Simulation summary

cubic Rb2UZrO6 [Fm-3m] by r2SCAN -> formation energy -3.08 eV/atom
orthorhombic SrCu2SeS [Cmcm] by r2SCAN -> volume 19.4 Å³/atom
orthorhombic Nd3Pd6Sb5 [Pmmn] by r2SCAN -> nearest neighbours (Pd–Sb) 2.62 Å, nearest neighbours (Pd–Pd) 2.77 Å, nearest neighbours (Nd–Sb) 3.30 Å, nearest neighbours (Nd–Pd) 3.31 Å
PbPuF6 [R-3m] by r2SCAN -> site moments (Pu) 3.51 μB
Rb4Np3PuSe8 [R-3m] by r2SCAN+rVV10 -> electron effective mass 7.30 m_e
triclinic CaBr2·4H2O [P-1] by r2SCAN+rVV10 -> nearest neighbours (O–H) 0.98 Å, nearest neighbours (H–Br) 2.26 Å, nearest neighbours (Ca–O) 2.35 Å
hexagonal V6Ga2P [P-62m] by r2SCAN -> electrons per atom (filled shells, P 3p) 3.7, band centre from the Fermi level (filled shells, P 3p) -5.23 eV
orthorhombic Co5NiIr6 [Immm] by r2SCAN -> states at the Fermi level 0.76 per eV per atom
tetragonal Ca2Rh5ZnAs2 [P4/mbm] by r2SCAN -> quadrupole coupling size (As) 11.7 MHz, highest NQR line (As) 5.98 MHz
Ti3Ta2Nb3 [Immm] by r2SCAN -> formation energy 0.08 eV/atom
monoclinic Ba3Au3Zn [C2/m] by r2SCAN -> volume 31.4 Å³/atom
hexagonal Ba10Bi3Sb3 [P-62m] by r2SCAN+rVV10 -> mean Bader basin volume (Ba) 33.5 Å³, mean Bader basin volume (Bi) 57.1 Å³, mean Bader basin volume (Sb) 56.0 Å³
monoclinic Sb2SeS2 [C2/m] by r2SCAN+rVV10 -> field gradient Vzz (Se) 21.0 ×10²¹ V/m², field gradient's asymmetry (Se) 0.68
Zr3Pt5 [P4/mmm] by r2SCAN -> formation energy -1.14 eV/atom
monoclinic MgPt3In2 [P2/m] by r2SCAN -> nearest neighbours (Mg–Pt) 2.79 Å, nearest neighbours (Pt–In) 2.81 Å
rhombohedral Mg3MnRh3 [R-3m] by r2SCAN -> largest spin moment within a sphere 4.03 μB
orthorhombic RaInSb [Pnma] by r2SCAN+rVV10 -> field gradient Vzz (Sb) 28.3 ×10²¹ V/m², field gradient's asymmetry (Sb) 0.32, quadrupole coupling size (Sb) 372 MHz, highest NQR line (Sb) 109 MHz
rhombohedral CsCeCo2Cl8 [R-3] by HSE06 -> calculated least direct gap 4.27 eV
CaFe3O5 [Cmcm] by r2SCAN+U -> bulk over shear modulus 2.12, longitudinal sound speed 7.48 km/s, transverse sound speed 4.02 km/s, mean sound speed 4.49 km/s, Debye temperature 607 K, minimum lattice thermal conductivity 1.8 W/(m K)
triclinic C12H6N4O2S [P-1] by r2SCAN+rVV10 -> energy above hull 295 meV/atom, cohesive energy 5.41 eV/atom, density 1.75 g/cm³
orthorhombic CoNb4Te4 [Pbam] by r2SCAN+rVV10 -> states at Fermi level with spin-orbit coupling 0.53 per eV per atom
monoclinic Ca2AuAs2 [C2/m] by r2SCAN -> states at the Fermi level 0.048 per eV per atom
triclinic Mg4SnN4 [P-1] by r2SCAN -> electron density of states mass 0.19 m_e, effective density of conduction states at 300 K 2e+18 per cm³, distance to the next conduction band 1.83 eV, hole mass 1.1 m_e, hole density of states mass 1.8 m_e, effective density of valence states at 300 K 6.1e+19 per cm³
tetragonal Ba4AmO5 [I4] by r2SCAN -> mean Bader charge (Ba) 1.43 e, mean Bader charge (Am) 1.60 e, mean Bader charge (O) -1.46 e
monoclinic Tl2Sc2NpS6 [C2/m] by r2SCAN+rVV10 -> field gradient Vzz (Tl) -8.69 ×10²¹ V/m², field gradient's asymmetry (Tl) 0.07, field gradient Vzz (Sc) 0.45 ×10²¹ V/m², field gradient's asymmetry (Sc) 0.45, quadrupole coupling size (Sc) 2.40 MHz, highest NQR line (Sc) 0.504 MHz
orthorhombic Zr4CoC2 [Cmcm] by r2SCAN -> field gradient Vzz (Co) -8.21 ×10²¹ V/m², field gradient's asymmetry (Co) 0.63, quadrupole coupling size (Co) 83.3 MHz, highest NQR line (Co) 17.1 MHz, field gradient Vzz (C) 0.31 ×10²¹ V/m², field gradient's asymmetry (C) 0.78
orthorhombic KTl2AgF8 [Pmmm] by HSE06 -> calculated least direct gap 1.77 eV, calculated band gap with spin-orbit coupling 1.65 eV, calculated least direct gap with spin-orbit coupling 1.65 eV
Tl2CeF6 [Immm] by HSE06 -> calculated least direct gap 2.65 eV, calculated band gap with spin-orbit coupling 2.55 eV, calculated least direct gap with spin-orbit coupling 2.55 eV
MoP3O9 [Cc] by r2SCAN+U -> electrons per atom (filled shells, Mo 4d) 4.0, band centre from the valence band top (filled shells, Mo 4d) -2.59 eV, electrons per atom (filled shells, P 3p) 1.0, band centre from the valence band top (filled shells, P 3p) -7.02 eV, electrons per atom (filled shells, O 2p) 4.9, band centre from the valence band top (filled shells, O 2p) -4.55 eV
tetragonal NiPd6Zn2 [P4_2/mnm] by r2SCAN -> mean Bader basin volume (Ni) 10.7 Å³, mean Bader basin volume (Pd) 15.8 Å³, mean Bader basin volume (Zn) 10.9 Å³
LaNiRhGa2 [P4/nmm] by r2SCAN -> nearest neighbours (Ni–Ga) 2.40 Å, nearest neighbours (Rh–Ga) 2.52 Å, nearest neighbours (La–Ni) 3.19 Å
tetragonal Rb2HfBr5F [I4mm] by r2SCAN+rVV10 -> distance to the next valence band 0.00 eV